DFT results

Task: estimate the PBEsol+U result for Ba5V5O14 (P-3m1, trigonal).
Answer: electronic density of states near the Fermi level (within about 0.4 eV) 0.212 states/eV per atom, near-EF spin polarization 99.70 % and maximum local spin moment 2.136 μ_B

Q: What does HISS give for W9Sn2Pt16 (Immm) (close pair)?
A: The electronic density of states near the Fermi level (within about 0.4 eV) is 0.396 states/eV per atom.

Task: estimate the BEEF-vdW result for substitutional In on the Sn site (site 1 of 2) in TiPt12Sn3 (P4/mmm, tetragonal) (substituted fraction x = 1/6).
Answer: electronic density of states near the Fermi level (within about 0.4 eV) 0.397 states/eV per atom

Q: What does HSE06 give for the AgCu3(110) surface (P4/mmm, tetragonal) (slab thickness = 3.8 Å) (remark: doubtful: it includes the strain energy of another functional's geometry)?
A: The surface energy σ is 1.19 J/m2.

Q: What does rigid-ion Morse (force field) give for SrCaAl2O5 (Cm, monoclinic)?
A: The Debye temperature from elastic wave velocities is 528.0 K.

Q: What does MACE-MPA-0+D3(BJ) (machine-learned potential) give for InGa4P5 (R3m, rhombohedral)?
A: The formation energy per atom is -0.34 eV/atom.

Q: What does r2SCAN+rVV10 give for the neutral Ni vacancy (site 4 of 5) in FeNi14Si (P4/mmm, tetragonal) (32-atom supercell)?
A: The electronic density of states near the Fermi level (within about 0.4 eV) is 0.924 states/eV per atom, the near-EF spin polarization is -62.16 %, the total spin moment per cell is 22.84 μ_B and the maximum local spin moment is 3.175 μ_B.

Task: estimate the r2SCAN+D3(BJ) result for substitutional S on the I site in ScClI2 (C2/m, monoclinic) (6.25% S-doped).
Answer: cell parameter a 7.030 Å, lattice parameter b 11.73 Å, cell length c 7.097 Å, mean distance between the dopant and its 2 nearest neighbours 2.401 Å and volumetric strain based on volume per atom -3.824 %

Q: What does r2SCAN+rVV10 give for substitutional Au on the Te site (site 3 of 3) in monoclinic As2Te3 (substituted fraction x = 1/18)?
A: The cell parameter a is 14.13 Å, the lattice parameter b is 4.040 Å, the cell length c is 10.05 Å, the mean distance between the dopant and its 3 nearest neighbours is 2.755 Å and the volumetric strain based on volume per atom is -3.047 %.

Task: estimate the HSE06 result for a (010) thin film of Co5NiGa6 (approx. thickness: 12 Å, orientation: {110} (parent cubic basis), substitution: Rh for outermost Co).
Answer: electronic density of states near the Fermi level (within about 0.2 eV) 0.234 states/eV per atom

Q: What does PBEsol give for neutral interstitial I in AgHg2I5 (P1, triclinic) (32-atom supercell)?
A: The calculated largest Eg near the Fermi energy is 0.949 eV and the calculated energy of the lowest unoccupied state relative to the highest occupied state is 0.097 eV.

Q: What does HSE06 give for the Mn4RhCo3(100) surface (I4/mmm, tetragonal) (slab thickness = 8.1 Å)?
A: The net spin moment is 2.69 μ_B/atom.